According to r2SCAN, F on O's site next to S on O's site in alpha-quartz SiO2 (P3221) (charge -1, atom: S with 2 Si at 2.03 to 2.30 Å and 1 O at 2.62 Å, part of the defect) has a ground-state q_Bader(S) of -1.35 e. According to r2SCAN on r2SCAN+rVV10 geometries, an S atom (in F3S; bonded to 3 F, and to 3 Ir of the surface) of reacted SF4 (split into F3S (on Ir) and F (on Ir)) on clean Ir(111) surface (coverage 0.98 per nm²) (remark: other products may be lower) has a Bader atomic charge q(S) in the electronic ground state of 1.68 e, a final-state Bader charge of S, including the core-hole charge of 1.03 e and an adsorbate Bader electron gain in the core-hole state (overstates charge transfer) of 1.14. According to r2SCAN, the vacancy–sulfur complex (V_O–S_O) in wurtzite zinc monoxide (charge +2, atom: S with 4 Zn at 2.21 to 2.28 Å, part of the defect) has a ground-state q_Bader(S) of -0.96 e. At the r2SCAN on r2SCAN+rVV10 geometries level, an S atom (in SH; bonded to H, and to Zn of the surface; accepting 2 H bonds from O, donating an H bond to O) of reacted H2S (split into SH (on Zn) and H (on O)) on amorphous InGaZnO₄ with a surface OH density of 6.9 nm⁻² (coverage 0.86 per nm²) (remark: one small patch, and a learned potential made the glass; the surface is metastable, as it has a lower form; other products may be lower) shows a Bader atomic charge q(S) in the electronic ground state of -0.52 e, a final-state Bader charge of S, including the core-hole charge of -0.32 e and an adsorbate Bader electron gain in the core-hole state (overstates charge transfer) of 0.38. According to r2SCAN, sulfur on a rhenium site at an I2-type (0001) stacking fault in hexagonal rhenium (P6₃/mmc, no. 194) has a Bader charge of S at the site nearest the fault plane of -0.78 e, a d_min(S–X) at the site nearest the fault plane, X = any neighboring atom of 2.442 Å, a QTAIM charge of S at a site remote from the fault of -0.79 e, a dNN(S) far from the fault of 2.419 Å and a relaxation volume at a bulk-like site far from the fault plane of 0.5 Å³. According to r2SCAN, the hydrogen–chlorine complex (Hᵢ–Cl_S) in 2H-moly disulfide (P6₃/mmc, no. 194) (2H polytype, at the measured lattice, charge 0, atom: S with 3 Mo at 2.38 to 2.42 Å, 3.7 Å from the defect) has a ground-state q_Bader(S) of -0.64 e and a Bader charge difference Δq of S (defective minus pristine crystal) of -0.02 e. At the r2SCAN on r2SCAN+rVV10 geometries level, an S atom (bonded to 2 C, and to Co of the surface) of intact adsorbed thiophene on adsorbate-free CoSi₂(111) cut to expose an intact Si-Co-Si sandwich layer (coverage 0.91 per nm²) shows a Bader atomic charge q(S) in the electronic ground state of 0.01 e, a final-state Bader charge of S, including the core-hole charge of -0.09 e and an adsorbate Bader electron gain in the core-hole state (overstates charge transfer) of 0.69. According to r2SCAN on r2SCAN+rVV10 geometries, an S atom (in F3S; bonded to 3 F, and to N of the surface) of reacted SF6 (split into F3S (on N) and 3 × F (on Al)) on bare AlN(10-10) (coverage 1.08 per nm²) (remark: other products may be lower) has a Bader atomic charge q(S) in the electronic ground state of 3.69 e. At the r2SCAN (VASP) level, S on Si's site at the stacking fault (4,1) on (0001) in SiC (P63mc) (4H polytype, Zhdanov numbers counted towards the Si face, charge 0) shows a Bader charge of S at the site nearest the fault plane of 0.1 e, a closest sulfur–carbon contact at the position nearest the plane of the fault of 1.802 Å, a distance of the S atom from its nominal position when occupying the site nearest the fault plane of 0.55 Å, a QTAIM charge of S at a site remote from the fault of 0.3 e, a smallest sulfur–carbon separation well away from the fault of 1.805 Å and an off-site shift Δr(S) at a site remote from the fault of 0.25 Å. At the r2SCAN level, S on Ge's site next to a vacancy of Ge in diamond-cubic Ge (Fd-3m) (at the measured lattice, charge -2, atom: S with 3 Ge at 2.41 to 2.42 Å, part of the defect) shows a ground-state q_Bader(S) of -0.75 e. At the r2SCAN on r2SCAN+rVV10 geometries level, an S atom (bonded to 2 O and 2 Cl) of gaseous sulfuryl chloride (SO2Cl2) (isolated molecule) shows a Bader atomic charge q(S) in the electronic ground state of 2.86 e and a final-state Bader charge of S, including the core-hole charge of 2.18 e. At the r2SCAN on r2SCAN+rVV10 geometries level, an S atom (bonded to H and C, and to Al of the surface) of intact adsorbed MeSH on pristine (0001) facet of α-phase Al₂O₃ (coverage 0.73 per nm²) shows a Bader atomic charge q(S) in the electronic ground state of -0.13 e, a final-state Bader charge of S, including the core-hole charge of -0.11 e and an adsorbate Bader electron gain in the core-hole state (overstates charge transfer) of 0.15. At the r2SCAN level, S substituting for Te at an intrinsic stacking fault (ISF) on (111) in cubic cadmium(II) telluride (F4̄3m, no. 216) (charge 0) shows a Bader charge of S at the site nearest the fault plane of -0.94 e, a d_min(S–X) at the site nearest the fault plane, X = any neighboring atom of 2.605 Å, a QTAIM charge of S at a site remote from the fault of -0.93 e, a dNN(S) far from the fault of 2.603 Å and a relaxation volume at a bulk-like site far from the fault plane of -22.8 Å³. According to r2SCAN on r2SCAN+rVV10 geometries, an S atom (in C2H5S; bonded to C, and to 3 Ru of the surface) of the adsorbed product of the step EtSH → SEt* + H* (EtSH dissociates at a bond to H) on clean Ru(0001) surface (coverage 0.99 per nm²) (remark: the product may have lower forms) has a Bader atomic charge q(S) in the electronic ground state of -0.33 e, a final-state Bader charge of S, including the core-hole charge of -0.37 e and an adsorbate Bader electron gain in the core-hole state (overstates charge transfer) of 0.89. According to r2SCAN, Sᵢ diffusion in cubic wolfram (Im3̄m, no. 229) (at the highest saddle for diffusion in three dimensions, S next to 6 W) has a q_Bader(S) of -1.25 e and a volume of the S atom's Bader basin of 12.9 Å³. At the r2SCAN on r2SCAN+rVV10 geometries level, an S atom (bonded to 2 H, and to Mo of the surface) of intact adsorbed H2S on Mo(110)-(2×1) with 0.5 ML of O in threefold hollow sites (coverage 0.89 per nm²) (remark: at best metastable, as a reacted form is lower) shows a Bader atomic charge q(S) in the electronic ground state of 0.03 e, a final-state Bader charge of S, including the core-hole charge of -0.16 e and an adsorbate Bader electron gain in the core-hole state (overstates charge transfer) of 0.58. According to r2SCAN, S substituting for Sb at an intrinsic stacking fault (ISF) on (111) in cubic gallium(III) antimonide (F4̄3m, no. 216) (charge +1) has a Bader charge of S at the site nearest the fault plane of -0.94 e, a d_min(S–X) at the site nearest the fault plane, X = any neighboring atom of 2.545 Å, a QTAIM charge of S at a site remote from the fault of -0.94 e and a dNN(S) far from the fault of 2.542 Å. According to r2SCAN on r2SCAN+rVV10 geometries, an S atom (bonded to 2 O) of gaseous sulfur dioxide (SO2) (isolated molecule) has a Bader atomic charge q(S) in the electronic ground state of 2.36 e and a final-state Bader charge of S, including the core-hole charge of 2.26 e. At the r2SCAN on r2SCAN+rVV10 geometries level, an S atom (in F3S; bonded to 3 F, and to Si of the surface) of reacted SF6 (split into F3S (on Si) and 3 × F (on Si)) on bare Si(100) slab with p(2×2) dimer buckling (coverage 0.85 per nm²) (remark: other products may be lower) shows a Bader atomic charge q(S) in the electronic ground state of 1.21 e. According to r2SCAN, Sᵢ diffusion in tetragonal titanium monoaluminide (P4/mmm, no. 123) (at the highest saddle for diffusion in three dimensions, S next to 3 Al and 3 Ti, host Al displaced off the lattice sites) (remark: run without spin, though r2SCAN would give the crystal moments) has a q_Bader(S) of -1.96 e and a volume of the S atom's Bader basin of 20.2 Å³. According to r2SCAN, Sᵢ diffusion in orthorhombic nickel monosilicide (Pnma, no. 62) (at rest S takes a site of Ni and pushes that atom out, at the highest saddle for diffusion along [010], S next to 4 Ni and 3 Si, host Si displaced off the lattice sites) has a q_Bader(S) of -1.04 e and a volume of the S atom's Bader basin of 14.6 Å³. At the r2SCAN level, interstitial S in NiAl (Pm-3m) (another low site, S next to 4 Ni and 2 Al, 1.51 Å from the nearest ideal Al site) shows a q_Bader(S) of -1.47 e and a volume of the S atom's Bader basin of 15.9 Å³. At the r2SCAN level, Sᵢ diffusion in cubic elemental rhodium (Fm3̄m, no. 225) (at the highest saddle for diffusion in three dimensions, S next to 4 Rh) shows a q_Bader(S) of -0.14 e and a volume of the S atom's Bader basin of 10.7 Å³. At the r2SCAN level, the vacancy–sulfur complex (V_O–S_O) in β-gallium sesquioxide (charge 0, on the O site with 3 Ga at 1.84 to 1.94 Å, atom: S with 3 Ga at 2.23 to 2.27 Å and 4 O at 2.84 to 2.87 Å, part of the defect) shows a ground-state q_Bader(S) of -0.97 e.